With MACE-MPA-0 (machine-learned potential), we obtain for HfMoSn2S8 in C2/m a shear modulus (VRH average) of 20.90 GPa, an isotropic Young's modulus in the Voigt–Reuss–Hill (VRH) scheme of 52.32 GPa, a VRH Poisson's ratio of 0.252, a polycrystalline longitudinal sound velocity of 3.694 km s⁻¹, a transverse acoustic velocity vT in polycrystalline form of 2.127 km s⁻¹ and an elastic-constant Debye temperature TD of 247.2 K.

Calculations on tetragonal Cu1 Pd1 Zr2 in P4/mmm, No. 123 with r2SCAN+rVV10 (remark: doubtful: it includes the strain energy of another functional's geometry) yield an E_f of -0.36 eV per atom.

With r2SCAN meta-GGA, we obtain for HfNbC2 in R-3m (+1% biaxial strain in the (11-20) plane) (remark: doubtful: the average over energy may be far from the value at the Fermi level itself, and can even change the other way) a density of states N(E) averaged over approximately EF ± 0.2 eV of 0.313 states/eV per atom.

With vdW-DF-C09, we obtain for tetragonal Fe1 Ir3 in P4/mmm, No. 123 (+2.25% (001) biaxial strain, out-of-plane dimension fixed) a density of states N(E) averaged over approximately EF ± 0.4 eV of 1.109 states/eV per atom and a highest spin moment of any atom of 2.510 μ_B.

Calculations on orthorhombic Ba3 Mg4 O7 in Immm, No. 71 with DFT (PBEsol) yield a density of states N(E) averaged over approximately EF ± 0.4 eV of 0.088 states/eV per atom.

With r2SCAN meta-GGA, we obtain for ZnMg3SeTe2S in Pm a volume of 27.7 Å^3/atom.

With HSE06 hybrid DFT, we obtain for orthorhombic N2 Ta1 V1 in Pmn21, No. 31 (remark: doubtful: it includes the strain energy of another functional's geometry) an E_f of -0.79 eV per atom.

Calculations on tetragonal Al1 B3 N4 in P-4m2, No. 115 (+3.6% biaxial strain parallel to (001)) with DFT-LDA yield a volume of 7.1 Å^3/atom.